Computed values

formula, method, remark, result
single O2 molecule on pristine free-standing 2D SiO2 (hexagonal bilayer), HSE06-D3(BJ) on r2SCAN+rVV10 geometries, "r2SCAN+rVV10 missed its lab check on the few such cases measured; partly strain, at r2SCAN+rVV10's lattice constant", permeation transition-state energy relative to the gas phase 0.525 eV; energy difference between the permeation transition state and the physisorbed state 0.62 eV; barrier Eb from the well in the pore to the highest-energy point of the transit 0.48 eV
"one O2 molecule on freestanding O-doped porous graphene (pore of one missing six-atom ring, 6 substitutional O atoms at the rim)", HSE06-D3(BJ) on r2SCAN+rVV10 geometries, "r2SCAN+rVV10 missed its lab check on the few such cases measured; partly strain, at r2SCAN+rVV10's lattice constant", permeation transition-state energy relative to the gas phase 0.046 eV; barrier to pass through the sheet from its deepest physisorption well 0.142 eV; barrier Eb from the well in the pore to the highest-energy point of the transit 0.141 eV
one Ar atom on free-standing graphene with a 21.8° tilt boundary of pentagons and heptagons, r2SCAN+rVV10, r2SCAN+rVV10 missed its lab check on the few such cases measured; bonds of the sheet break open, permeation transition-state energy relative to the gas phase 15.27 eV; energy difference between the permeation transition state and the physisorbed state 15.38 eV
one HF molecule on free-standing monolayer h-BN with a triangular nine-atom hole (six B and three N) whose 9 rim atoms each carry one H, HSE06-D3(BJ) on r2SCAN+rVV10 geometries, "r2SCAN+rVV10 missed its lab check on the few such cases measured; a lower path may be missing; partly strain, at r2SCAN+rVV10's lattice constant; only a gas that has settled in a well meets a barrier", permeation transition-state energy relative to the gas phase -0.113 eV
one Ne atom on free-standing monolayer h-BN with a single B vacancy, RPBE-D3(0) on r2SCAN+rVV10 geometries, "r2SCAN+rVV10 missed its lab check on the few such cases measured; partly strain, at r2SCAN+rVV10's lattice constant", permeation transition-state energy relative to the gas phase 3.12 eV; energy difference between the permeation transition state and the physisorbed state 3.16 eV